We ran r2SCAN ΔSCF on r2SCAN+rVV10 geometries on a Cl atom (bonded to W, and to 2 Rh of the surface; Cl-W 2.89 Å, Cl-surface Rh 2.43 to 2.45 Å) of intact adsorbed WOCl4 on uncovered (111) face of rhodium (coverage 1.01 per nm²) (remark: not checked against measurements; partly dissociated, with a bond stretched by over 18%; at best metastable, as a reacted form is lower) and found that its Cl 2p3/2 binding energy shift relative to Cl bonded to W in gas-phase WOCl4 (work function of the adsorbate-free surface added) is -2.51 eV, its Cl 2p3/2 BE shift, initial-state part (adsorbate-free surface WF added, reference: Cl bonded to W in gas-phase WOCl4) is 0.26 eV and its Cl 2p3/2 BE shift due to final-state effects, referenced to Cl bound to W in WOCl4 vapor (WF of the adsorbate-free surface added to the BE) is -2.77 eV.
When the reaction Ru(cymene)(chd)* + O* → Ru(cyclo[C(CH(CH3)2)CHCHC(CH2)CHCH])(chd)* + OH* on Ru(0001) precovered with 5.0 O per nm² (1.59 nm² cell, chd: 1,3-cyclohexadiene, cymene: p-cymene) is calculated with r2SCAN+rVV10//rev-vdW-DF2 (remark: the same calculation in rev-vdW-DF2 missed its lab check on clean surfaces' barriers), the E_act vs. separately adsorbed reactants is 1.35 eV.
When an O atom (bonded to 3 Ga at 1.88 to 1.95 Å) in amorphous In-Ga-Zn oxide (In:Ga:Zn = 1:4:1) (defect-free, quenched sample 3) is calculated with r2SCAN with semicore states (remark: such values missed their lab check; a learned potential made the glass), the ¹⁷O C_Q is 4.50 MHz.
When the aqueous species Co(C3H4N2)2(OH)(H2O)2⁺ (trigonal bipyramidal, quartet, ligand bound by 2 ring N, protonated at ring N ×2; ligand, in any protonation state: imidazole) is calculated with ωB97M-V/SMD//B3LYP-D4 with 12 explicit outer waters, the Σq_IAO(outer H2O) is 0.07 e.
We ran DD-r2SCAN + one-dimensional multiphonon theory with HSE06 coupling on an oxygen divacancy in monoclinic hafnium(IV) oxide (on the O site with 4 Hf neighbours at a mean 2.20 Å and the O site with 4 Hf neighbours at a mean 2.20 Å, net spin 1 μB at charge -1 and 0 μB at charge -2) (remark: the spin is unsure; a lower electronic state was found; other routes probably dominate; such values missed their lab check badly, and real capture can be far faster) and found that its σ_n(T = 300 K) for direct multiphonon capture of an electron at a defect of charge -1 is 1.5e-19 cm².
We ran r2SCAN+rVV10 on rev-vdW-DF2 geometries on an ordered monolayer of the silanetriol C4H12O3Si (O-H* + R-Si(OH)3 → O-Si(OH)2R* + H2O, R = butyl) on α-quartz SiO2(10-10) with 7.6 vicinal silanols per nm² (3.82 molecules per nm², 1 per cell) (remark: this kind of calculation missed its lab check; such changes were mostly too negative; the silanes aren't cross-linked) and found that its work function shift ΔΦ on coating (vacuum-level step, excluding band bending) is -0.29 eV.
When an In atom (bonded to 5 O and 1 H; to 5 O without the defect; 2.33 Å from the defect) at interstitial H (charge -1; as H on metal; nearest metals In at 1.9 Å, In at 1.9 Å, In at 2.3 Å, In at 3.0 Å and Zn at 3.6 Å) in amorphous InZnO_x (In/Zn = 5/1) is calculated with r²SCAN (remark: not checked against measurements; a learned potential made the glass; usually not the lowest form at this charge; without the cell's charged background, about 0.2 eV higher per unit of positive charge; with the core hole its sign may differ), the initial-state ΔBE(In 1s) vs. the In mean in the defect-free film is 0.27 eV and the In 1s binding energy shift without final-state effects, relative to the same atom in the absence of the defect is 0.29 eV.
When gaseous ZrH2Cl2 (name: dichlorodihydridozirconium) is calculated with binary-encounter-Bethe (BEB) theory on G0W0 levels//ωB97X-D3(BJ) (remark: not checked against measurements), the total electron-impact ionization cross section at 12 eV is 0.123 Å², the total electron-impact ionization cross section at 15 eV is 1.91 Å², the total electron-impact ionization cross section at 20 eV is 5.13 Å², the total electron-impact ionization cross section at 30 eV is 8.98 Å², the total electron-impact ionization cross section at 50 eV is 11.7 Å² and the total electron-impact ionization cross section at 70 eV is 12.1 Å².
When monoclinic P21/c ZrO2 co-doped with Ge (3.12%) and Ce (3.12%) on the cation sublattice (stress-free, one quasi-random Zr30GeCeO64 cell) is calculated with r2SCAN+rVV10 (remark: not checked against measurements), the minimum pseudocubic lattice parameter is 5.146 angstrom, the intermediate pseudocubic lattice parameter is 5.193 angstrom and the pseudocubic long-axis length is 5.349 angstrom.
We ran r2SCAN+rVV10 on rescaled r2SCAN geometries on interstitial I in IrSi in Pnma (most stable site, I taken from I2 gas) (remark: not checked against measurements; the lowest interstitial has a host atom off its site, which may take a high barrier to reach; the small cell strains the interstitial, raising its energy) and found that its dissolution energy neglecting zero-point vibrations is 5.69 eV and its dissolution energy with r2SCAN zero-point correction is 5.71 eV.
We ran rev-vdW-DF2 on the reaction NHNH* → NHN* + H* on Ir(100) (remark: not checked against measurements) and found that its ΔE_rxn (species adsorbed separately) is 0.11 eV.
We ran r²SCAN on an O atom (bonded to 2 In and 2 Ga; 3.27 Å from the defect) at an O vacancy (charge 0; the missing O was bonded to 2 In and 2 Ga; nearest metals Ga at 1.6 Å, In at 1.8 Å, In at 2.5 Å, Ga at 2.8 Å and Zn at 2.9 Å) in amorphous 2:3:1 indium-gallium-zinc oxide (remark: such values missed their lab check; a learned potential made the glass) and found that its ¹⁷O C_Q is 3.09 MHz and its η (EFG) is 0.47.
When a complex of Cl replacing O and Be replacing Ga in beta-gallium sesquioxide (charge 0, on the Ga site with 4 O at 1.84 to 1.87 Å and the O site with 3 Ga at 1.84 to 1.94 Å, atom: Cl with 1 Be at 2.21 Å, 2 Ga at 2.35 Å and 2 O at 2.86 to 2.87 Å, part of the defect) is calculated with r2SCAN ΔSCF (remark: such values missed their lab check, which had only other elements), the Cl 2p XPS chemical shift vs. Cl on the O site (q = +1) is -0.86 eV, the Cl 2p BE shift due to initial-state effects, relative to the Cl-on-O defect at q = +1 is -0.90 eV and the final-state contribution to the Cl 2p core-level shift relative to Cl on the O site in charge state +1 is 0.04 eV.
When C on Si's site next to a vacancy of Si in 3C-SiC in F-43m (3C polytype, charge -1, Cs symmetry, local vibrational mode: the highest of 3, mostly of atoms other than the defect's C, in a phonon gap) is calculated with HSE06 at r2SCAN's lattice (remark: its lab check passed, but had no case like this), the mode frequency (harmonic) is 724 1/cm.
We ran TASK on r2SCAN geometries on the Ia-3 phase of In2O3 with selenium incorporated at 1.04% of its oxygen sites (4.8×10²⁰ dopants per cm³) (periodic array of neutral dopants, at the undoped r2SCAN lattice, no spin-orbit coupling) (remark: the same calculation in HSE06 missed its lab check; other states lie between the host-like edges) and found that its computed doping-induced band gap change between the host-like band edges is 0.044 eV.
When an intermediate of the gas-phase ligand exchange Hf(N(CH3)2)4 + AlH(CH3)2 → HfH(N(CH3)2)3 + Al(N(CH3)2)(CH3)2 (singlet, with both the old and the new bonds) is calculated with ωB97M-V//ωB97X-D3(BJ) (remark: not checked against measurements), the relative enthalpy at 298 K (vs. separated reactants) is -159.9 kJ/mol.